Computed values

Within Stillinger-Weber (force field), CdZn7Te8 (R3m) is found to have an elastic constant C44 of 17.78 GPa, a Poisson's ratio (Hill average) of 0.323, a longitudinal speed of sound in a polycrystal of 3.688 km/s, a transverse speed of sound in a polycrystal of 1.885 km/s and an elastic Debye temperature of 204.5 K.
Within PET-MAD-S 1.6 (machine-learned potential), MgCdSeTe (R3m) is found to have an elastic constant C44 of 13.85 GPa, a Poisson's ratio (Hill average) of 0.339, a longitudinal speed of sound in a polycrystal of 3.674 km/s, a transverse speed of sound in a polycrystal of 1.812 km/s and an elastic Debye temperature of 193.3 K.